Calculations on a sheet of Sn4Se3STe4 (-1% biaxial strain in its plane) with HSE03 yield a theoretical Eg of 0.00 eV. Calculations on MnHg in Pm-3m (lattice fixed to that of MnPd) with DFT (PBE) yield a theoretical Eg of 0.00 eV. With DFT (LDA), we obtain for ordered CoGe0.4Si0.6 in C2/m a theoretical Eg of 0.00 eV. With B3LYP, we obtain for Sn2Si5Ge7 in Imm2 (Imm2 order with 29% unlike pairs) (remark: doubtful: the step to a band edge, which was taken from another method's bands, may not hold here) a theoretical Eg of 1.11 eV.